First-principles data

r²SCAN+rVV10 gives YRhO3 (Pnma) a ΔEf of -2.51 eV atom⁻¹.

RPBE predicts that the (111) surface plane of Fe21Al2B6 (Fm-3m) has an E_ads(N) from RPBE of -0.89 eV.

r²SCAN gives the (131) surface plane of MoZn5 (Cmmm) a γ_surf of 1.35 J/m^2.

the study of a defect (r²SCAN+rVV10, against HSE06's band edges) predicts that nickel at an interstitial site in PtS2 (P-3m1) has a defect formation energy for a midgap Fermi level, minimized over the allowed atomic chemical potentials of 1.62 eV and an interstitial E_f at EF = Eg/2 (elemental chemical potential) of 0.83 eV.

the study of a defect (r²SCAN+rVV10, against HSE06's band edges) predicts that fluorine at an interstitial site in Sb4Se3S3 (Pmc21) has a defect formation energy for a midgap Fermi level, minimized over the allowed atomic chemical potentials of 0.27 eV and an interstitial E_f at EF = Eg/2 (elemental chemical potential) of -2.84 eV.

r²SCAN+U predicts that In2V2O7 (Pnma) has a K0 of 212 GPa.

r²SCAN predicts that the (110) surface plane of Sc3MgN (Pm-3m) has a workfunction of 3.55 eV.

r²SCAN predicts that MnNiSi (Pnma) has a net magnetization of 1.02 μB/atom. Experiment gives it a saturation moment per atom of 0.773 μB (300 K, at 20 kOe).

an optimally tuned hybrid with spin-orbit coupling predicts that Li2MgZrO4 (I-4m2) has a calculated Eg of 5.77 eV.

the study of adsorption in HSE06 (starting from r²SCAN's structures) gives the (001) surface plane of BaZnB2O5 (C2) a HSE06 ΔE_ads(H) of 1.53 eV.

r²SCAN predicts that the (101) surface plane of Sc3TeS (P21/m) has a workfunction of 3.29 eV.

r²SCAN gives the (211) surface of Ga4GeSb2Te (I-4) a γ_surf of 0.66 J/m^2.

r²SCAN predicts that Y4Fe3Al16 (Pm) has a density ρ of 3.87 g cm⁻³, an E_hull (compound itself excluded from the hull) of 93 meV/atom, a cohesive energy of 4.16 eV atom⁻¹ and a density of states at the Fermi level of 0.37 per eV per atom.

r²SCAN predicts that the (021) surface plane of V20FeSi4C7 (Cmm2) has a γ_surf of 2.80 J/m^2.

r²SCAN gives NbNi2 (Fd-3m) a net magnetization of 0.47 μB/atom.

r²SCAN gives Pt31ZrS32 (Imm2) a maximum magnetic moment on an individual atom of 0.29 μ_B, a net magnetization of 0.00 T, a Fermi-level spin polarization magnitude of 0.00 % and an energy change from FM to the most stable non-FM ordering of -10 meV per magnetic atom.

r²SCAN predicts that PdAl2 (Fm-3m) has a mean atomic volume of 17.1 Å^3/atom.

r²SCAN predicts that Ir3Si4 (Pnma) has a shear modulus of 109 GPa and a tensile modulus of 281 GPa.

optB86b-vdW predicts that Sr2CuN2 (I4/mmm) has a ΔEf of -0.60 eV atom⁻¹.

r²SCAN predicts that Rb2BaTa2O7 (I4/mmm) has a density ρ of 7.03 g cm⁻³, an E_hull (compound itself excluded from the hull) of -43 meV/atom and a cohesive energy of 6.25 eV atom⁻¹.

r²SCAN predicts that BiTa3O9 (P21/m) has a K0 of 120 GPa.

the study of doping limits (r²SCAN, against HSE06's band edges) gives AgCdGaTe3 (Cm) an EC − EF at the n-type doping limit of 0.04 eV and a p-type doping limit above the VBM of -0.07 eV.

r²SCAN+rVV10 predicts that the (100) surface plane of TlGaTe2 (I4/mcm) has a γ_surf of 0.32 J/m^2.

r²SCAN predicts that the (01-12) surface plane of Ag24OS7F8 (R3) has a γ_surf of 0.30 J/m^2.